single W adatom on free-standing pristine monolayer 1H-WSe2 under 2% biaxial tensile strain by rev-vdW-DF2 on r²SCAN+rVV10 geometries (remark: not checked against measurements; the top is a crossing of two electronic states; a trap on the path costs more to leave; assumes that the spin changes freely) => Eb for penetration through the sheet, from the landing site 0.13 eV
rock-salt-structured MgO with Mg-site Be substitution (4 in 16 f.u.), one quasi-random supercell, (001)-oriented film, +2% epitaxial strain, P1 symmetry by DFT (PBEsol) (remark: not checked against measurements) => lowest zone-centre optical mode frequency (32-atom cell, LO–TO splitting neglected) 155 cm^-1, highest long-wavelength optical phonon frequency (32-atom cell, no longitudinal-transverse splitting) 942 cm^-1
gaseous CuCp(CNMe), name: (cyclopentadienyl)(methyl isocyanide)copper by PBE0-D3(BJ)//ωB97X-D3(BJ) (remark: not checked against measurements) => vertical ionization energy 7.05 eV, ionization energy (adiabatic) 6.93 eV
otherwise Cl-covered Si(001)-2×1, reaction Cl* + H* → HCl(g) (recombinative desorption) at the two atoms of one dimer (Si-Cl and Si-H), 2.36 nm² cell by rev-vdW-DF2//r²SCAN+rVV10 (remark: r2SCAN+rVV10 missed its lab check on barriers; the saddle may be that of another motion) => activation energy 2.36 eV, Eb,rev referenced to the adsorbed products 0.15 eV, overall barrier height, largest energy difference between any state and a later, higher one, counting desorption 2.78 eV
a shorted capacitor of polar (Pca21) Hf0.5Zr0.5O2 (001) between W(110) electrodes, 8 cation planes thick, ordered alloy, bcc W strained to fit the film, abrupt single-domain model, polarization counted from cubic fluorite, with 1 O removed for each outermost cation at its top interface, polarized away from the top interface by PBEsol on r²SCAN+rVV10 geometries (remark: the same calculation in HSE06 missed its lab check) => electron barrier height for polarization directed away from the interface 1.27 eV, n-type SBH (polarization into the interface) 1.64 eV, EF − EV at the interface that the polarisation points away from 2.79 eV, hole barrier height for polarization directed toward the interface 2.42 eV
single interstitial Mg atom in a-Ta50N32O18, largest interstitial voids as initial sites, relaxed, arithmetic mean over sites by DFT (r2SCAN) (remark: not checked against measurements; a learned potential made the glass; the glass settled further at some sites) => solution energy with bulk magnesium as the reference state -1.34 eV
diamond-cubic Ge, Gd at a substitutional site by DFT (r2SCAN) => dNN(Gd–Ge) at q = +1 2.72 Å, displacement of Gd from the lattice site in charge state +1 1.19 Å, dNN(Gd–Ge) at q = -1 2.78 Å, displacement of Gd from the lattice site in charge state -1 1.14 Å
m-HfO2 (P21/c) with 12.5 cat.% Si clustered on adjacent cation sites, no applied stress or strain, modeled with a Hf28Si4O64 cell by r²SCAN+rVV10 (remark: the monoclinic phase is strongly distorted) => mean static dielectric constant at fixed strain 22.6, lowest principal static dielectric constant at constant strain 15.7, intermediate principal static dielectric constant at constant strain 18.7, maximum principal static dielectric constant, strain-clamped 33.5
gaseous BH2(SMe2), name: (dimethyl sulfide)dihydridoboron by ωB97M-V//ωB97X-D3(BJ) (remark: not checked against measurements) => ionization energy (adiabatic) 5.80 eV
otherwise H-covered Si0.5Ge0.5(001)-2×1, strained to the lattice of Si (−2.0%), reaction SiHCl3(g) → SiHCl2* + Cl* (dissociative adsorption; SiHCl2 goes to the Ge atom and Cl to the Si atom) at the two atoms of one dimer (bare Si and bare Ge), 2.36 nm² cell by transition-state theory on rev-vdW-DF2//r²SCAN+rVV10 (remark: r2SCAN+rVV10 missed its lab check on barriers; a barrierless path may exist; one random arrangement of the alloy) => log10 k_ads→TS (k in s⁻¹) at 800 °C 10.0, log10 k_ads→TS (k in s⁻¹) at 1000 °C 10.3
hexagonal BN, Zr dopant on a B site by G0W0 from r²SCAN + r²SCAN+rVV10 relaxation energies (remark: less sure for a partly filled d or f shell; the host's gap may be too narrow; not converged with the cell's size; not checked against measurements) => trap level Et − Ev (+/0) 4.06 eV
amorphous InGaZnO4 (cooled at 270 K/ps), O atom (bonded to 2 Ga and 1 Zn; 1.91 Å from the defect) at an O vacancy (charge +2; the missing O was bonded to 1 In, 1 Ga and 2 Zn; nearest metals In at 2.4 Å, Zn at 2.4 Å, Ga at 2.6 Å, Zn at 3.0 Å and Zn at 3.2 Å) by DFT (r2SCAN) (remark: not checked against measurements; a learned potential made the glass; without the cell's charged background, about 0.2 eV higher per unit of positive charge; with the core hole its sign may differ) => O 1s BE shift (initial state only) vs. mean O BE of the defect-free film 0.34 eV, O 1s binding energy shift without final-state effects, relative to the same atom in the absence of the defect -0.06 eV
gas-phase reaction MoOF4 + SiH(OSiH3)3 → MoH(O)F3 + SiF(OSiH3)3, second reactant: a molecular model of a hydride; surface modeled: silica by ωB97X-D3(BJ) (ωB97X-V for some structures) => entropy of the singlet transition state relative to the separated reactants at 298 K and 1 bar -183.8 J/(mol K), zero-point vibrational energy contribution to the enthalpy of activation from separated reactants along the singlet path 2.3 kJ/mol
PH3 adsorbed on the Ru (0001) facet by optB88-vdW//rev-vdW-DF2 (remark: the same calculation in rev-vdW-DF2 missed its lab check; some starts fell apart, so it may be short-lived) => Ead (negative = bound) -1.61 eV
Te-doped 4H-SiC (P6₃mc, 1.0×10²¹ cm⁻³, 2.08% of C sites substituted), periodic array of neutral dopants, site beside 4 Si (hexagonal), at the undoped r2SCAN lattice, site symmetry m, no spin-orbit coupling by LAK on r²SCAN geometries (remark: not checked against measurements; another form is close in energy, and other methods may prefer it; the conduction band edge is ill-defined) => energy shift on doping of the lowest component of the split conduction band minimum -1.243 eV, CB-edge spectral weight in the lowest split level 14 %, shift of the second-lowest split CBM level upon doping -0.186 eV, spectral weight (split conduction band edge, 2nd-lowest level) 15 %, doping-induced shift of the third-lowest sublevel of the split conduction band edge -0.041 eV, spectral weight of the third-lowest level into which the conduction band edge splits 53 %
SiBr adsorbed on the W (110) facet by optB88-vdW//rev-vdW-DF2 (remark: the same calculation in rev-vdW-DF2 missed its lab check) => ΔE_form with SiH4, HBr and H2 gases as the energy reference -2.55 eV
O vacancy in amorphous In–Ga–Zn–O with a cation ratio In:Ga:Zn of 1:1:2, 162-atom supercell, sample 1 by r²SCAN + transition-state theory (remark: a learned potential made the glass; not checked against measurements; corrected for the glass's own relaxation) => activation energy of diffusion for the defect in the +2 charge state, 100–400 °C 1.22 eV, log10 of the diffusion pre-exponential factor D0 in cm²/s, charge state +2, 100 to 400 °C -2.7
the gas-phase abstraction AlH(CH3)2 + OH → AlH(CH2)(CH3) + H2O by transition-state theory with Eckart tunneling on r²SCAN-D4//ωB97X-D3(BJ) (remark: in ωB97M-V at 300 °C it's limited by collisions, so only an upper bound; overstated, as the saddle lies below the reactants; the pair may be trapped as a complex) => log10(k∞/cm³ molecule⁻¹ s⁻¹) at 100 °C -9.2, log10(k∞/cm³ molecule⁻¹ s⁻¹) at 200 °C -9.2, log10(k∞/cm³ molecule⁻¹ s⁻¹) at 300 °C -9.1, log10(k∞/cm³ molecule⁻¹ s⁻¹) at 400 °C -9.1
dissociation of Ni(CH3N(CH3)CHCH(CH3)O)* into Ni* and CH3N(CH3)CHCH(CH3)O* on Si-terminated NiSi2(111) by harmonic transition-state theory on r²SCAN+rVV10//rev-vdW-DF2 (remark: the same calculation in rev-vdW-DF2 missed its lab check on barriers) => log10(kf/s⁻¹) at 200 °C 6.5, log10(kf/s⁻¹) at 300 °C 7.9, log10(kf/s⁻¹) at 400 °C 8.8, log10(k_rev/s⁻¹) at 300 °C, per site at unit coverages 9.5
SiI3CH3(ads) → CH3(ads) + SiI3(ads) on Mo(110) by harmonic transition-state theory on r²SCAN+rVV10//rev-vdW-DF2 (remark: the same calculation in rev-vdW-DF2 missed its lab check on barriers; it probably has a faster way to split; only an estimate, as no saddle converged; a reactant or product has no intact minimum) => log10(k_rev/s⁻¹) at 300 °C, per site at unit coverages -4.3
short-circuited TaN(111)/HfO2(001)/TaN(111) capacitor with a polar Pca2_1 film and N-terminated electrodes, 8-cation-layer film, NaCl-type TaN coherently strained to it, single domain, atomically abrupt interfaces, cubic fluorite as the polarization reference by RPBE on r²SCAN+rVV10 geometries (remark: not checked against measurements; an electrode reconstructed) => out-of-plane electric field Ez inside the film (negative if antiparallel to P) 8.4 MV/cm
a-Si3N4 surface bearing 4.3 NH2 groups and 4.3 NH groups per nm², reaction N-H* + GeCl4 → N-GeCl3* + HCl, A = 1.16 nm², P = 10 Pa by transition-state theory on optB88-vdW//r²SCAN+rVV10 (remark: r2SCAN+rVV10 missed its lab check on sticking probabilities; its edge-sharing tetrahedra may be unusually reactive; one patch of a glass that a learned potential made; the slab has a lower form) => log10 γ (γ = reaction probability per collision) at 250 °C -1.5
bilayer of PtSSe (S-Pt-Se from the bottom) on H-MoTe2 in AbA AcB stacking, atomic planes listed from the bottom, A/B/C for anions, layers strained to share one in-plane unit cell by DFT (LDA) (remark: not checked against measurements) => total energy relative to the AbA BaC configuration 100.15 meV per unit cell, d_int (distance between the layers' facing atomic planes) 3.805 Å, electrostatic potential of the top vacuum region relative to the bottom one 477.7 mV
amorphous 4:2:3 indium-gallium-zinc oxide, Ga atom (bonded to 5 O; to 4 O without the defect; 2.49 Å from the defect) at interstitial H (charge -1; as a hydroxyl; nearest metals Ga at 2.2 Å, Zn at 2.2 Å, Ga at 2.5 Å, Zn at 2.6 Å and In at 3.1 Å) by LAK on r²SCAN geometries (remark: such values missed their lab check; a learned potential made the glass; metals trap two of the electrons, and in HSE06 such forms are almost never as stable as charge +1; includes a lasting rearrangement of the glass) => ⁷¹Ga quadrupolar coupling constant C_Q -7.7 MHz